Calculated properties

| Crystal | Space group | Theory | Result |
|---|---|---|---|
| BaGaSn3 | I4mm, #107 | r²SCAN | electrons per atom (filled shells, Sn 5s) 1.5; band centre from the Fermi level (filled shells, Sn 5s) -7.29 eV; electrons per atom (filled shells, Sn 5p) 2.8; band centre from the Fermi level (filled shells, Sn 5p) -2.97 eV |
| Rb2GaB5O10·4H2O | C222_1, #20 | r²SCAN | electrons per atom (filled shells, H 1s) 0.4; band centre from the valence band top (filled shells, H 1s) -5.83 eV; electrons per atom (filled shells, B 2p) 1.1; band centre from the valence band top (filled shells, B 2p) -4.37 eV; electrons per atom (filled shells, O 2p) 5.0; band centre from the valence band top (filled shells, O 2p) -2.56 eV |
| UCrGa2 | P21/m | r²SCAN | electrons per atom (filled shells, Ga 4s) 0.9; band centre from the Fermi level (filled shells, Ga 4s) -7.14 eV; electrons per atom (filled shells, Ga 4p) 2.0; band centre from the Fermi level (filled shells, Ga 4p) -3.24 eV |
| MgMn2GaO6 | P1, #1 | r2SCAN+U | electrons per atom (filled shells, O 2p) 5.1; band centre from the Fermi level (filled shells, O 2p) -3.93 eV |
| Y4Sb3Se | Cmmm | r2SCAN+rVV10 | electrons per atom (filled shells, Se 4p) 4.7; band centre from the Fermi level (filled shells, Se 4p) -4.70 eV |
| ordered Ba0.75Sr0.25S | Cmmm, #65 | r2SCAN+rVV10 | electrons per atom (filled shells, Ba 5p) 6.0; band centre from the valence band top (filled shells, Ba 5p) -11.50 eV; electrons per atom (filled shells, S 3p) 5.5; band centre from the valence band top (filled shells, S 3p) -0.84 eV |
| Fe6NiPt | Cmmm, #65 | r²SCAN | electrons per atom (filled shells, Fe 3d) 6.7; band centre from the Fermi level (filled shells, Fe 3d) -2.95 eV; electrons per atom (filled shells, Ni 3d) 8.8; band centre from the Fermi level (filled shells, Ni 3d) -2.84 eV; electrons per atom (filled shells, Pt 5d) 9.0; band centre from the Fermi level (filled shells, Pt 5d) -4.58 eV |
| Ba2Sn2Sb3 | C2/m, #12 | r2SCAN+rVV10 | electrons per atom (filled shells, Ba 5p) 6.0; band centre from the Fermi level (filled shells, Ba 5p) -14.29 eV; electrons per atom (filled shells, Sn 5s) 1.7; band centre from the Fermi level (filled shells, Sn 5s) -7.18 eV; electrons per atom (filled shells, Sn 5p) 2.5; electrons per atom (filled shells, Sb 5s) 1.7 |
| AuSb | Cm, #8 | r²SCAN | electrons per atom (filled shells, Au 5d) 9.6; band centre from the Fermi level (filled shells, Au 5d) -4.70 eV; electrons per atom (filled shells, Sb 5s) 1.8; band centre from the Fermi level (filled shells, Sb 5s) -9.29 eV; electrons per atom (filled shells, Sb 5p) 3.3; band centre from the Fermi level (filled shells, Sb 5p) -3.46 eV |
| Sr6Ge2ON | Fm-3m, #225 | r2SCAN+rVV10 | electrons per atom (filled shells, Ge 4s) 1.7; band centre from the Fermi level (filled shells, Ge 4s) -6.89 eV; electrons per atom (filled shells, Ge 4p) 4.2; band centre from the Fermi level (filled shells, Ge 4p) -0.58 eV; electrons per atom (filled shells, O 2p) 5.4; band centre from the Fermi level (filled shells, O 2p) -3.42 eV |
| RbYbBr3 | Pnma, #62 | r2SCAN+rVV10 | electrons per atom (filled shells, Br 4p) 5.5; band centre from the valence band top (filled shells, Br 4p) -5.25 eV |
| Ag2MnV2Te6 | C2/m, #12 | r2SCAN+rVV10 | electrons per atom (filled shells, Te 5s) 1.8; band centre from the Fermi level (filled shells, Te 5s) -11.28 eV; electrons per atom (filled shells, Te 5p) 4.6; band centre from the Fermi level (filled shells, Te 5p) -2.88 eV |
| TaRu3 | Pnma, #62 | r²SCAN | electrons per atom (filled shells, Ta 5d) 3.8; band centre from the Fermi level (filled shells, Ta 5d) -3.04 eV; electrons per atom (filled shells, Ru 4d) 7.2; band centre from the Fermi level (filled shells, Ru 4d) -2.96 eV |
| TiTaCr | Imma, #74 | r²SCAN | electrons per atom (filled shells, Ti 3d) 2.8; band centre from the Fermi level (filled shells, Ti 3d) -1.06 eV; electrons per atom (filled shells, Ta 5d) 4.2; band centre from the Fermi level (filled shells, Ta 5d) -1.86 eV; electrons per atom (filled shells, Cr 3d) 5.2; band centre from the Fermi level (filled shells, Cr 3d) -1.71 eV |
| Sr2Au3Bi | Fmmm, #69 | r²SCAN | electrons per atom (filled shells, Au 5d) 9.8; band centre from the Fermi level (filled shells, Au 5d) -4.43 eV; electrons per atom (filled shells, Bi 6s) 1.9; band centre from the Fermi level (filled shells, Bi 6s) -11.14 eV; electrons per atom (filled shells, Bi 6p) 4.3; band centre from the Fermi level (filled shells, Bi 6p) -2.45 eV |
| Cs2KCu3P2 | R-3m, #166 | r2SCAN+rVV10 | electrons per atom (filled shells, Cs 5p) 5.9; band centre from the valence band top (filled shells, Cs 5p) -9.16 eV; electrons per atom (filled shells, K 3p) 6.0; band centre from the valence band top (filled shells, K 3p) -15.71 eV; electrons per atom (filled shells, Cu 3d) 9.8; band centre from the valence band top (filled shells, Cu 3d) -2.03 eV |
| C18H36B20Cu2 | P-1 | r2SCAN+rVV10 | electrons per atom (filled shells, H 1s) 0.8; band centre from the valence band top (filled shells, H 1s) -4.80 eV |
| Mg6In5Sb | P2/m, #10 | r²SCAN | electrons per atom (filled shells, Sb 5p) 4.0; band centre from the Fermi level (filled shells, Sb 5p) -3.41 eV |
| RhPdZnIn | F-43m, #216 | r²SCAN | electrons per atom (filled shells, In 5s) 1.2; band centre from the Fermi level (filled shells, In 5s) -6.85 eV; electrons per atom (filled shells, In 5p) 2.4; band centre from the Fermi level (filled shells, In 5p) -4.02 eV |
| La3AgGa | Cmcm, #63 | r²SCAN | electrons per atom (filled shells, La 5d) 2.2; band centre from the Fermi level (filled shells, La 5d) -1.42 eV; electrons per atom (filled shells, La 4f) 0.1; band centre from the Fermi level (filled shells, La 4f) -1.00 eV; electrons per atom (filled shells, Ag 4d) 9.7; band centre from the Fermi level (filled shells, Ag 4d) -5.03 eV |
| CsVHP3O10 | C2/c, #15 | r2SCAN+U | electrons per atom (filled shells, P 3p) 1.0; band centre from the valence band top (filled shells, P 3p) -6.82 eV; electrons per atom (filled shells, O 2p) 4.9; band centre from the valence band top (filled shells, O 2p) -4.47 eV |
| ZnTiW(PO4)3 | R3c, #161 | r2SCAN+U | electrons per atom (filled shells, P 3p) 1.0; band centre from the valence band top (filled shells, P 3p) -7.88 eV; electrons per atom (filled shells, O 2p) 5.0; band centre from the valence band top (filled shells, O 2p) -5.68 eV |
| VCr3Ni12 | P4/mmm, #123 | r²SCAN | electrons per atom (filled shells, V 3d) 3.9; band centre from the Fermi level (filled shells, V 3d) -2.90 eV; electrons per atom (filled shells, Cr 3d) 5.1; band centre from the Fermi level (filled shells, Cr 3d) -2.37 eV; electrons per atom (filled shells, Ni 3d) 8.8; band centre from the Fermi level (filled shells, Ni 3d) -2.20 eV |
| Ba2Mg4In3Ga | P-4m2 | r²SCAN | electrons per atom (filled shells, Ga 4s) 1.6; band centre from the Fermi level (filled shells, Ga 4s) -5.59 eV; electrons per atom (filled shells, Ga 4p) 2.8; band centre from the Fermi level (filled shells, Ga 4p) -1.64 eV |
| Ca6Au2Ga | Fmmm, #69 | r²SCAN | electrons per atom (filled shells, Au 5d) 9.8; band centre from the Fermi level (filled shells, Au 5d) -4.70 eV; electrons per atom (filled shells, Ga 4s) 1.7; band centre from the Fermi level (filled shells, Ga 4s) -5.78 eV; electrons per atom (filled shells, Ga 4p) 3.5; band centre from the Fermi level (filled shells, Ga 4p) -1.20 eV |
| La4SiAs2S | P2/m | r2SCAN+rVV10 | electrons per atom (filled shells, La 5d) 2.0; electrons per atom (filled shells, La 4f) 0.2; band centre from the Fermi level (filled shells, La 4f) -1.54 eV; electrons per atom (filled shells, Si 3p) 3.1; band centre from the Fermi level (filled shells, Si 3p) -0.86 eV; electrons per atom (filled shells, As 4s) 1.5 |
| HfTiMnRu | F-43m | r²SCAN | electrons per atom (filled shells, Ru 4d) 7.4; band centre from the Fermi level (filled shells, Ru 4d) -2.79 eV |
| VNCl4 | P-1, #2 | r2SCAN+U+rVV10 | electrons per atom (filled shells, V 3d) 3.3; band centre from the valence band top (filled shells, V 3d) -2.61 eV; electrons per atom (filled shells, N 2p) 3.4; band centre from the valence band top (filled shells, N 2p) -4.11 eV; electrons per atom (filled shells, Cl 3p) 5.1; band centre from the valence band top (filled shells, Cl 3p) -2.55 eV |
| LaSc4Zn5 | P4/mmm, #123 | r²SCAN | electrons per atom (filled shells, Zn 3d) 9.9; band centre from the Fermi level (filled shells, Zn 3d) -7.23 eV |
| C15H18O4S | P-1 | r2SCAN+rVV10 | electrons per atom (filled shells, C 2p) 2.9; band centre from the valence band top (filled shells, C 2p) -4.25 eV; electrons per atom (filled shells, H 1s) 0.7; band centre from the valence band top (filled shells, H 1s) -4.97 eV; electrons per atom (filled shells, O 2p) 4.6; band centre from the valence band top (filled shells, O 2p) -3.08 eV |
| Dy2Pd2Pb | P4/mbm | r²SCAN | electrons per atom (filled shells, Dy 5d) 2.0; band centre from the Fermi level (filled shells, Dy 5d) -2.57 eV; electrons per atom (filled shells, Pd 4d) 9.3; band centre from the Fermi level (filled shells, Pd 4d) -3.45 eV; electrons per atom (filled shells, Pb 6s) 1.5; band centre from the Fermi level (filled shells, Pb 6s) -8.93 eV |
| RbLaSe2 | P6_3/mmc, #194 | r2SCAN+rVV10 | electrons per atom (filled shells, Rb 4p) 6.0; band centre from the valence band top (filled shells, Rb 4p) -10.06 eV; electrons per atom (filled shells, La 5d) 1.7; electrons per atom (filled shells, La 4f) 0.2; band centre from the valence band top (filled shells, La 4f) -0.51 eV; electrons per atom (filled shells, Se 4p) 4.9 |